Calculations on the non-close-packed step running along [11-2] on the (111) surface of intermetallic Al3Sc (L12 structure, unreconstructed, one layer high, from the vicinal (243) surface with terraces 8.6 Å wide, second lowest-energy edge termination in PBEsol at midway chemical potentials, whose least coordinated atom is Al with 6 neighbours, with 0.33 fewer Sc atoms per period than the crystal and its terraces would have) with DFT-PBEsol (remark: the same calculation in r2SCAN+rVV10 missed its lab check) yield a formation energy per step period at the center of the chemical potential range bounded by the pure elements of 1566 meV, a step energy per unit length at chemical potentials midway between the pure-element limits of 156.9 meV/Å, an aluminum-rich step-edge formation energy per repeat (μ_Al at its pure-element value) of 1252 meV and a scandium-rich step-edge formation energy per repeat (μ_Sc at its pure-element value) of 1880 meV.

With DFT-PBEsol, we obtain for the open step along [11-2] on the (111) surface of Rh (space group Fm-3m) (unreconstructed, one layer high, from the vicinal (132) surface with terraces 5.3 Å wide) (remark: the same calculation in r2SCAN+rVV10 missed its lab check) a ledge formation energy per edge repeat unit of 1121 meV and an E_step per unit length of 242.4 meV/Å.

With r2SCAN+rVV10 on rescaled PBEsol geometries, we obtain for the close-packed step with a square microfacet (A-step) on the N termination of the (111) surface of titanium nitride TiN (space group Fm-3m, no. 225) ((335) vicinal, 9.5 Å terraces, step height 1 layer, no reconstruction, 2nd-lowest-energy edge termination (PBEsol, midpoint μ), min. CN = 3 at Ti, N deficit 1.3 atoms/period vs bulk + terraces) (remark: this method missed its lab check; a single point with large forces left, so relaxing it would change the energy; run without spin, though a magnetic state lies lower; the unreconstructed terrace may be unstable against steps) a formation energy per step period at the center of the chemical potential range bounded by the pure elements of -213 meV, a step energy per unit length at chemical potentials midway between the pure-element limits of -71.1 meV/Å, a titanium-rich step-edge formation energy per repeat (μ_Ti at its pure-element value) of -2940 meV and a nitrogen-rich step-edge formation energy per repeat (μ_N at its pure-element value) of 2515 meV.

With r2SCAN+rVV10 on rescaled PBEsol geometries, we obtain for a step running parallel to [011] on Al-terminated (100) terraces of intermetallic RuAl (space group Pm-3m, no. 221) (unreconstructed, one layer high, from the vicinal (5 -1 1) surface with terraces 10.5 Å wide, second lowest-energy edge termination in PBEsol at midway chemical potentials, whose least coordinated atom is Al with 4 neighbours, with 1 more Al atom per period than the crystal and its terraces would have) (remark: this method missed its lab check) a formation energy per step period at the center of the chemical potential range bounded by the pure elements of 2071 meV, a step energy per unit length at chemical potentials midway between the pure-element limits of 491.2 meV/Å, a ruthenium-rich step-edge formation energy per repeat (μ_Ru at its pure-element value) of 2771 meV and an aluminum-rich step-edge formation energy per repeat (μ_Al at its pure-element value) of 1370 meV.

With RPBE on rescaled PBEsol geometries, we obtain for the surface step with line direction [1-10] on the (110) plane of intermetallic NiAl (space group Pm-3m, no. 221) ((4 4 -1) vicinal, 11.4 Å terraces, step height 1 layer, no reconstruction, 2nd-lowest-energy edge termination (PBEsol, midpoint μ), min. CN = 7 at Ni, Al deficit 0.5 atoms/period vs bulk + terraces) (remark: the same calculation in r2SCAN+rVV10 missed its lab check) a formation energy per step period at the center of the chemical potential range bounded by the pure elements of 698 meV, a step energy per unit length at chemical potentials midway between the pure-element limits of 169.4 meV/Å, a nickel-rich step-edge formation energy per repeat (μ_Ni at its pure-element value) of 376 meV and an aluminum-rich step-edge formation energy per repeat (μ_Al at its pure-element value) of 1020 meV.

Calculations on the surface step with line direction [1-10] on the (110) plane of tungsten silicide WSi2 (C11b structure, unreconstructed, one layer high, from the vicinal (3 3 -2) surface with terraces 11.7 Å wide, lowest-energy edge termination in PBEsol at midway chemical potentials, whose least coordinated atom is Si with 5 neighbours, with 1 more Si atom per period than the crystal and its terraces would have) with LDA on rescaled PBEsol geometries (remark: the same calculation in r2SCAN+rVV10 missed its lab check; not converged with the slab's thickness or the k-mesh; the unreconstructed terrace may be unstable against steps) yield a formation energy per step period at the center of the chemical potential range bounded by the pure elements of -94 meV, a step energy per unit length at chemical potentials midway between the pure-element limits of -20.7 meV/Å, a tungsten-rich step-edge formation energy per repeat (μ_W at its pure-element value) of 230 meV and a silicon-rich step-edge formation energy per repeat (μ_Si at its pure-element value) of -418 meV.

With RPBE on rescaled PBEsol geometries, we obtain for the close-packed step with a triangular microfacet (type B) between (111) terraces of nickel silicide NiSi2 (fluorite structure, unreconstructed, terrace ending in a whole Si-Ni-Si layer, one layer high, from the vicinal (331) surface with terraces 7.7 Å wide, third lowest-energy edge termination in PBEsol at midway chemical potentials, whose least coordinated atom is Si with 4 neighbours, with 1 more Si atom per period than the crystal and its terraces would have) (remark: the same calculation in r2SCAN+rVV10 missed its lab check) a formation energy per step period at the center of the chemical potential range bounded by the pure elements of 861 meV, a step energy per unit length at chemical potentials midway between the pure-element limits of 222.5 meV/Å, a nickel-rich step-edge formation energy per repeat (μ_Ni at its pure-element value) of 1096 meV and a silicon-rich step-edge formation energy per repeat (μ_Si at its pure-element value) of 627 meV.

Calculations on the close-packed step with a triangular microfacet (type B) between (111) terraces of cobalt silicide CoSi2 (cubic fluorite, unreconstructed, terrace termination: full Si-Co-Si layer, step height: one layer, vicinal plane: (553), terrace width: 14.1 Å, edge: second lowest in PBEsol energy at midpoint μ, least coordinated edge atom: Si (CN 4), Si excess over bulk and terraces: 1 per period) with DFT-PBEsol (remark: the same calculation in r2SCAN+rVV10 missed its lab check) yield a formation energy per step period at the center of the chemical potential range bounded by the pure elements of 1188 meV, a step energy per unit length at chemical potentials midway between the pure-element limits of 316.3 meV/Å, a cobalt-rich step-edge formation energy per repeat (μ_Co at its pure-element value) of 1626 meV and a silicon-rich step-edge formation energy per repeat (μ_Si at its pure-element value) of 751 meV.

With DFT-PBEsol, we obtain for the open step along [11-2] on the (111) surface of Al (space group Fm-3m) (unreconstructed, one layer high, from the vicinal (243) surface with terraces 8.5 Å wide) (remark: the same calculation in r2SCAN+rVV10 missed its lab check) a ledge formation energy per edge repeat unit of 492 meV and an E_step per unit length of 100.1 meV/Å.

Calculations on the surface step with line direction [011] on the (100) plane of Ir (space group Fm-3m, no. 225) (unreconstructed, monatomic step, from vicinal (11 -1 1), terrace width 14.9 Å) with DFT-PBEsol (remark: the same calculation in r2SCAN+rVV10 missed its lab check; not converged with the slab's thickness or the k-mesh) yield a ledge formation energy per edge repeat unit of 214 meV and an E_step per unit length of 79.0 meV/Å.

Calculations on the surface step with line direction [0001] on the (10-10) plane of Ru (space group P6_3/mmc, no. 194) ((4-1-30) vicinal slab, no reconstruction, step height 1 layer, terrace width 9.4 Å, short first interlayer spacing on the terrace, lowest-energy step-edge termination (PBEsol), minimum coordination number 7 at Ru) with LDA on rescaled PBEsol geometries (remark: the same calculation in r2SCAN+rVV10 missed its lab check) yield a ledge formation energy per edge repeat unit of 1136 meV and an E_step per unit length of 269.2 meV/Å.

Calculations on the surface step with line direction [1-11] on the (110) plane of molybdenum silicide MoSi2 (C11b structure, unreconstructed, one layer high, from the vicinal (4 3 -1) surface with terraces 13.7 Å wide, second lowest-energy edge termination in PBEsol at midway chemical potentials, whose least coordinated atom is Si with 5 neighbours, with 1 more Si atom per period than the crystal and its terraces would have) with LDA on rescaled PBEsol geometries (remark: the same calculation in r2SCAN+rVV10 missed its lab check) yield a formation energy per step period at the center of the chemical potential range bounded by the pure elements of 769 meV, a step energy per unit length at chemical potentials midway between the pure-element limits of 170.9 meV/Å, a molybdenum-rich step-edge formation energy per repeat (μ_Mo at its pure-element value) of 1205 meV and a silicon-rich step-edge formation energy per repeat (μ_Si at its pure-element value) of 333 meV.

With DFT-PBEsol, we obtain for the B step (close-packed, with a triangular microfacet) on the (111) surface of Cu (space group Fm-3m) (unreconstructed, one layer high, from the vicinal (221) surface with terraces 7.3 Å wide) (remark: the same calculation in r2SCAN+rVV10 missed its lab check) a ledge formation energy per edge repeat unit of 302 meV and an E_step per unit length of 119.7 meV/Å.

Calculations on the surface step with line direction [1-11] on the (110) plane of W (space group Im-3m, no. 229) (unreconstructed, monatomic step, from vicinal (3 2 -1), terrace width 6.4 Å) with r2SCAN+rVV10 on rescaled PBEsol geometries (remark: this method missed its lab check) yield a ledge formation energy per edge repeat unit of 595 meV and an E_step per unit length of 216.7 meV/Å.

With RPBE on rescaled PBEsol geometries, we obtain for the [01-1] step (for a miscut toward (111)) on the (211) surface of Mo (space group Im-3m, no. 229) (unreconstructed, monatomic step, from vicinal (433), terrace width 6.3 Å) (remark: the same calculation in r2SCAN+rVV10 missed its lab check; depends on the convention for the terraces' area, here their perpendicular projection) a ledge formation energy per edge repeat unit of 268 meV and an E_step per unit length of 59.6 meV/Å.